Task: estimate the GGA-PBEsol result for AuPt$_3$Sb$_8$ (R$\bar{3}$).
Answer: bulk modulus K 110 GPa

Task: estimate the GGA-PBEsol result for CoPtCu (I4mm).
Answer: bulk modulus K 218 GPa

Q: What does GGA-PBEsol give for V5Si (Cmmm)?
A: The bulk modulus K is 203 GPa.

Q: What does GGA-PBEsol give for Al$_2$AgTi (P4mm)?
A: The bulk modulus K is 108 GPa.

Q: What does SevenNet-0+D3(BJ) (machine-learned potential) give for Al$_2$InB$_2$As$_5$ (Cm)?
A: The bulk modulus K is 78 GPa.

Task: estimate the MACE-MPA-0 (machine-learned potential) result for Zr5C2N3 (I4/mmm).
Answer: bulk modulus K 256 GPa

Q: What does rVV10 give for W$_2$Te$_3$S (Cm)?
A: The bulk modulus K is 42 GPa.

Task: estimate the GGA-PBEsol result for Cu$_4$ScLa (P6/mmm).
Answer: bulk modulus K 88 GPa

Q: What does MACE-MPA-0 (machine-learned potential) give for V$_3$SeS$_3$ (Cm)?
A: The bulk modulus K is 74 GPa.

Q: What does GGA-PBEsol give for CuCoTi$_6$ (I4/mmm)?
A: The bulk modulus K is 139 GPa.

Q: What does GGA-PBEsol give for Cu$_4$YP$_2$ (P4$_2$/mnm)?
A: The bulk modulus K is 141 GPa.

Task: estimate the PET-OMat-S (machine-learned potential) result for Mn$_3$LiNaTe$_4$ (Cm).
Answer: bulk modulus K 19 GPa

Task: estimate the GGA-PBEsol result for Cs2GeI4 (I4/mmm).
Answer: bulk modulus K 15 GPa

Task: estimate the LDA result for PdPt3Te5Se3 (R3) (remark: doubtful: differences from other cells or methods may come from unequal k-meshes, smearings or other settings).
Answer: bulk modulus K 116 GPa

Task: estimate the PET-MAD-S 1.6 (machine-learned potential) result for IrV$_5$ (Cmmm).
Answer: bulk modulus K 185 GPa

Q: What does GGA-PBEsol give for NiCu$_3$Se$_4$ (P$\bar{4}$3m)?
A: The bulk modulus K is 29 GPa.